| formula | system | functional | remark | activation barrier from the separately adsorbed reactants [eV] |
|---|---|---|---|---|
| conversion of adsorbed BH₃ and adsorbed bromine into adsorbed BH₂ and adsorbed HBr on Mo(111) | - | rev-vdW-DF2 | this method missed its lab check; only an estimate, as no saddle converged | 2.33 |
| BF* + H* -> HF* + B* step on the Rh(111) slab | - | RPBE//rev-vdW-DF2 | - | 2.44 |
| conversion of adsorbed CHCHCHC and adsorbed oxygen into adsorbed CCHCHC and adsorbed OH on Ru(10-11) | - | r²SCAN+rVV10//rev-vdW-DF2 | the same calculation in rev-vdW-DF2 missed its lab check | 1.48 |
| the reaction Ir(CH2CHCH2)(CO)3* + O* → Ir(CH2CHCH)(CO)3* + OH* on Ir(211) | - | optB88-vdW//rev-vdW-DF2 | the same calculation in rev-vdW-DF2 missed its lab check; the barrier may be far too high, as the path may not begin at the reactant's lowest pose; further bonds break past the saddle | 1.96 |
| reaction Co(iPr-amd)* + H* → Co* + HiPr-amd* on Co(0001) | HiPr-amd: N,N'-diisopropylacetamidine, iPr-amd: N,N'-diisopropylacetamidinate | RPBE//rev-vdW-DF2 | the saddle is only one stage's, and another may be higher; DFT didn't follow the whole path | 1.81 |
| conversion of adsorbed CH₃C(N)NC(CH₂)CHO and adsorbed oxygen into adsorbed CH₃C(N)NC(CH₂)CO and adsorbed OH on Cu(111) | - | rev-vdW-DF2 | this method missed its lab check | 0.90 |
| surface reaction TiI₄* + AlH₂* → AlH₂I* + TiI₃* on the Al-terminated γ-TiAl(110) surface | - | r²SCAN+rVV10//rev-vdW-DF2 | the same calculation in rev-vdW-DF2 missed its lab check; the energy of spin polarization is rev-vdW-DF2's; an adsorbed state has a lower form, perhaps behind a barrier; the path may rise further; only an estimate, as no saddle converged; the slab's lower magnetic state isn't used; the top lies below the separated reactants or products | -0.02 |